First-principles data

Calculations on YInSc$_{4}$AlN$_{7}$ in Imm2 with PET-OMat-S (machine-learned potential) yield a volume per atom of 12 Å^3/atom.